DFT results

Q: What does r2SCAN-D4//rev-vdW-DF2 give for W(C5H4tBu)2H2(s) (hypothetical molecular crystal, P-1, primitive cell containing 2 f.u., structure prototype: the Mo analog) (remark: the same calculation in rev-vdW-DF2 missed its lab check on differences between like compounds)?
A: The latent heat of sublimation at 298 K is 102.8 kJ mol⁻¹.